gas-phase reaction Hf(CH3O)I3 + CH3OH → Hf(CH3O)2I2 + HI by ωB97M-V//ωB97X-D3(BJ) (remark: this method missed its lab check on activation energies) → activation enthalpy at 298 K relative to the separated reactants on the singlet surface 3.8 kJ/mol
the gas-phase abstraction B(CH3)3 + Br → B(CH2)(CH3)2 + HBr by CCSD(T)//ωB97X-D3(BJ) (remark: the same calculation in ωB97M-V missed its lab check on activation energies; the saddle lies below the separated products; its basis overbinds saddles with such heavy atoms, so the barrier is probably too low) → ΔH‡ (298 K, doublet path, vs. separated reactants) 28.5 kJ/mol
vapor-phase oxidative addition (OA) step NiCl2 + CH3CH2I → Ni(C2H5)Cl2I by r2SCAN-D4//ωB97X-D3(BJ) (remark: the same calculation in ωB97M-V missed its lab check on activation energies; the saddle lies below the product; backside and radical paths weren't searched) → TS enthalpy relative to isolated reactants (triplet surface, T = 298 K) 24.8 kJ/mol
gas-phase reaction Rh[MeC(NMe)2](CO)2 + NH2 → Rh(CH3NC(CH3)NCH2)(CO)2 + NH3, Me-amd: N,N'-dimethylacetamidinate by PBE0-D3(BJ)//ωB97X-D3(BJ) (remark: the same calculation in ωB97M-V missed its lab check on activation energies) → ΔH‡ (298 K, doublet path, vs. separated reactants) -28.4 kJ/mol
gas-phase abstraction from Ti(CH3)Cl3 by OH to form Ti(CH2)Cl3 and H2O by PW6B95-D3(BJ)//ωB97X-D3(BJ) (remark: the same calculation in ωB97M-V missed its lab check on activation energies) → ΔH‡ (298 K, doublet path, vs. separated reactants) -4.9 kJ/mol
gas-phase reaction Ta(CH3)3(NH2)Cl + NH3 → Ta(CH3)3(NH2)2 + HCl by ωB97M-V//ωB97X-D3(BJ) (remark: this method missed its lab check on activation energies; the saddle lies below the separated products; a lower saddle may exist) → activation enthalpy at 298 K relative to the separated reactants on the singlet surface 62.2 kJ/mol
the gas-phase protolysis Ru(dmpd)2 + N2H4 → Ru(NH2NH)(dmpd) + Hdmpd, Hdmpd: 2,4-dimethyl-1,3-pentadiene, dmpd: 2,4-dimethylpentadienyl by PW6B95-D3(BJ)//ωB97X-D3(BJ) (remark: the same calculation in ωB97M-V missed its lab check on activation energies; the saddle lies below the separated products) → activation enthalpy at 298 K relative to the separated reactants on the singlet surface 64.3 kJ/mol
gas-phase reaction of (η5-C5H5)Ni(NO) with N2H4 to form Ni(NH2NH)(NO) and C5H6 by r2SCAN-D4//ωB97X-D3(BJ) (remark: the same calculation in ωB97M-V missed its lab check on activation energies; the saddle lies below the separated products; spin-contaminated) → activation enthalpy at 298 K relative to the separated reactants on the singlet surface 115.4 kJ/mol
the gas-phase oxidative addition Ru(CH3)Cp(CO) + CH3OH → RuH(CH3O)(CH3)Cp(CO) by ωB97M-V//ωB97X-D3(BJ) (remark: this method missed its lab check on activation energies) → activation enthalpy at 298 K relative to the separated reactants on the singlet surface 36.5 kJ/mol
the gas-phase oxidative addition Ru(dmbd)(CO)2 + HF → RuH(dmbd)F(CO)2, dmbd: 2,3-dimethylbutadiene by r2SCAN-D4//ωB97X-D3(BJ) (remark: the same calculation in ωB97M-V missed its lab check on activation energies; part of the path wasn't followed, so the barrier may be higher) → activation enthalpy at 298 K relative to the separated reactants on the singlet surface 59.4 kJ/mol
RuOF4 + Zn(C2H5)2 → RuO(C2H5)F3 + Zn(C2H5)F (gas-phase ligand exchange) by r2SCAN-D4//ωB97X-D3(BJ) (ωB97X-V for some structures) (remark: not checked against measurements; a lower saddle may exist) → activation enthalpy at 298 K relative to the separated reactants on the singlet surface -35.5 kJ/mol
vapor-phase oxidative addition (OA) step Rh(CH2CHCH2)(CO) + SiH2Cl2 → Rh(CH2CHCH2)(SiH2Cl)Cl(CO) by PBE0-D3(BJ)//ωB97X-D3(BJ) (remark: the same calculation in ωB97M-V missed its lab check on activation energies; part of the path wasn't followed, so the barrier may be higher; a lower saddle may exist) → activation enthalpy at 298 K relative to the separated reactants on the singlet surface -63.0 kJ/mol